CuScOS (space group P4/nmm) by r2SCAN => electron effective mass 1.40 m_e
SnCuMg (space group P-62m, #189) by r2SCAN => absorption of a small sphere in water (400 to 700 nm) 9.9 μm²/μm³, absorption of a small sphere in water (700 to 1350 nm) 3.4 μm²/μm³
In3Tl2RbBr6 (space group C2/m, #12) by r2SCAN+rVV10 => mean Bader charge (Rb) 0.83 e, mean Bader charge (Tl) 0.66 e, mean Bader charge (In) 0.72 e, mean Bader charge (Br) -0.72 e
Ca3ScZn4 (space group P4/mmm) by r2SCAN => reflectance (450 nm) 51 %, reflectance (550 nm) 48 %, reflectance (633 nm) 49 %, reflectance (650 nm) 52 %
OsScGe2 (space group Pbam, #55) by r2SCAN => volume 16 Å³/atom
Ti4CSb (space group C2/c) by r2SCAN => wavelength (dip in reflectance) 400 nm, reflectance (dip in reflectance) 44 %
Sc2SbTe (space group R-3m, #166) by r2SCAN+rVV10 => mean interband ε2 from 800 to 2500 nm 5.4
PuHfBr6 (space group C2/m) by r2SCAN+rVV10 => volume 32 Å³/atom
ThCr2Si2-type Rh2BaAs2 by r2SCAN => interband ε2 (0.5 eV) 26, interband ε2 (0.75 eV) 17, interband ε2 (1 eV) 18, interband ε2 (1.25 eV) 15, interband ε2 (1.5 eV) 13, interband ε2 (2 eV) 11
Ga4InBa3 (space group C2/m, #12) by r2SCAN => mean Bader basin volume (Ba) 30.6 Å³, mean Bader basin volume (In) 45.8 Å³, mean Bader basin volume (Ga) 28.2 Å³
AlPd3Ca3 (space group Cmcm, #63) by r2SCAN => plasma frequency 3.51 eV, rms Fermi velocity 4.80 ×10⁵ m/s, resistivity times mean free path 20.9 ×10⁻¹⁶ Ω m², lowest plasma frequency 2.58 eV, highest plasma frequency 4.50 eV, resistivity times mean free path along best axis 14.9 ×10⁻¹⁶ Ω m²
Rh7Ni2Sr3 (space group R-3m, #166) by r2SCAN => bulk modulus 127 GPa